{"formula": "polar o-ZrO₂ with 6.25% of the cations replaced by Er and 1.56% of the O sites left vacant as compensation", "case": "zero stress, single Zr₃₀Er₂O₆₃ SQS, homogeneous polarization switching via the tetragonal phase", "xc": "r²SCAN+rVV10", "mean travel of the anions relative to the cations [Å]": 0.531, "effective charge of an anion over its travel [e]": -1.97}
{"formula": "amorphous InGaZnO4 (cooled at 3 K/ps)", "case": "O atom (neighbours Ga at 1.86 Å (which has 4 O), Zn at 1.98 Å (5 O), Ga at 2.09 Å (6 O), In at 2.39 Å (3 O); 3.49 Å from the defect) at an O vacancy (charge 0; the missing O was bonded to 1 In, 1 Ga and 2 Zn; nearest metals In at 1.5 Å, Ga at 1.8 Å, Zn at 2.2 Å, Zn at 2.7 Å and Ga at 3.5 Å), 1 eV broadening, energy scale calibrated to ZnO's measured peak", "xc": "r²SCAN with half a core hole", "remark": "such values missed their lab check; a learned potential made the glass; includes a lasting rearrangement of the glass", "onset of the O K-edge absorption (where the cross-section reaches 0.25 Mb) [eV]": 532.38, "centroid of the O K-edge absorption (over 528 to 548 eV) [eV]": 538.81, "peak energy of the O K-edge absorption (1st of 2 peaks) [eV]": 535.5, "peak energy of the O K-edge absorption (2nd of 2 peaks) [eV]": 539.3}
{"formula": "gaseous GaMe(PH3)⁻", "case": "doublet, anion of: methyl(phosphine)gallium", "xc": "ωB97X-D3(BJ)", "remark": "a structure keeps a stray imaginary mode; more diffuse functions might bind the anion more; the ion is at best metastable", "zero-point energy [eV]": 1.596}
{"formula": "bixbyite In₂O₃", "sg": "Ia3̄, #206", "case": "interstitial gold (Auᵢ), lowest-energy state along the hop path", "xc": "HSE06 hybrid DFT", "remark": "not checked against measurements", "relaxation volume (charge +3, Fermi level at the valence band top) [Å³]": 20.1, "relaxation volume (charge +3, Fermi level at the conduction band bottom) [Å³]": 38.0}
{"formula": "dissociation of adsorbed WOBr₃ into adsorbed WOBr₂ and Br on W(110)", "xc": "RPBE//rev-vdW-DF2", "remark": "this method puts whole depositions too far uphill; a bond is so stretched that an adsorbate may be little more than its pieces", "reaction energy (each species adsorbed separately) [eV]": -0.28}
{"formula": "the gas-phase reaction TiCp(NMe2)3 + H2 → TiCpH(NMe2)2 + HNMe2", "xc": "transition-state theory on PBE0-D3(BJ)", "remark": "not checked against measurements", "log10 of the rate per molecule in s⁻¹ under 100 Pa of the co-reactant (200 °C)": -9.5, "log10 of the rate per molecule in s⁻¹ under 100 Pa of the co-reactant (300 °C)": -7.3, "log10 of the rate per molecule in s⁻¹ under 100 Pa of the co-reactant (400 °C)": -5.7}
{"formula": "amorphous SiO2 with 4.1 OH per nm²", "case": "reaction O-[C3H9Si]* + AlEt3 → O-AlEt2* + [C3H9Si]Et (AlEt3 = triethylaluminium) at a full inhibitor layer of (dimethylamino)trimethylsilane (bound by SiMe3(NMe2) + H* → SiC3H9* + C2H7N; 2.8 per nm²), less one molecule per cell,, 1.45 nm² cell", "xc": "r²SCAN+rVV10", "remark": "one patch of a glass that a learned potential made; the slab has a lower form", "reacting Si-C distance at the transition state [Å]": 2.27, "reacting Al-O distance at the transition state [Å]": 1.93, "reacting Si-O distance at the transition state [Å]": 1.94, "reacting Al-C distance at the transition state [Å]": 2.24}
{"formula": "unsupported 3-cation-layer ZrO₂ (111) slab cleaved from the monoclinic P21/c phase", "case": "bare surfaces", "xc": "HSE06 on r²SCAN+rVV10 geometries", "remark": "this method missed its lab check; the k-mesh can miss a band edge", "ionisation energy (from the bulk band edge, mean of both faces) [eV]": 7.91}
{"formula": "Ni2TaAl", "sg": "Fm-3m", "case": "r2SCAN structure", "xc": "r²SCAN with spin–orbit coupling", "remark": "the lattice has imaginary phonons at 295 K in one or more functionals", "mean Fermi velocity [×10⁵ m/s]": 4.27}
{"formula": "interstitial H near the interface of amorphous Al2O3 on amorphous InGaZnO4", "case": "0.8 Å into the amorphous InGaZnO4 from interface 1, bonded to 1 O at charge +1, bonded to 1 Ga + 1 Zn at charge -1, Fermi level at the VBM of amorphous InGaZnO4, against H2 molecules", "xc": "r2SCAN meta-GGA", "remark": "one site in one model; not checked against measurements", "formation energy (charge +1) [eV]": -2.79, "formation energy (charge -1) [eV]": 3.44}
{"formula": "bare monoclinic HfO₂(1̄11) substrate", "case": "ordered monolayer of the sulfonic acid C8H18O3S (R-SO3H → RSO3* + H*, R = octyl, H* on a surface anion)", "xc": "optB88-vdW on rev-vdW-DF2 geometries", "remark": "this kind of calculation missed its lab check", "packing density with the lowest energy per molecule (out of 2.29 and 4.58) [molecules/nm²]": 2.29}
{"formula": "amorphous oxide with a metal composition of In:Ga:Zn = 2:1:2", "case": "O atom (bonded to 2 In and 2 Zn; 3.09 Å from the defect) at an O vacancy holding two H (charge +2; as one H on metal and a hydroxyl; the missing O was bonded to 2 In and 2 Zn; nearest metals In at 2.2 Å, In at 2.6 Å, Zn at 2.7 Å, Zn at 3.0 Å and In at 3.8 Å)", "xc": "r2SCAN meta-GGA", "remark": "such values missed their lab check; a learned potential made the glass; the structure isn't a minimum in HSE06", "quadrupole coupling C_Q of ¹⁷O [MHz]": 2.30, "field-gradient asymmetry η": 0.47}